{"compound": "H-terminated Ge dangling bond (Ge2O≡Ge-H) near the Al2O3/Ge(001) interface", "system": "in the germanium layer, 0.2 Å away from interface 2 with Al2O3, bottom (001) face", "method": "HISS", "remark": "one site in one model; shallow levels aren't counted; a lower structure may be missing", "stable charge state throughout the Ge band gap [e]": 0.00}